Calculations on Zr in LEV-type silica with 2 Ge with PBE-D3 yield a binding of CH3CN of 86.1 kJ/mol, a density of 1.72 g/cm³ and a largest sphere that passes of 3.1 Å.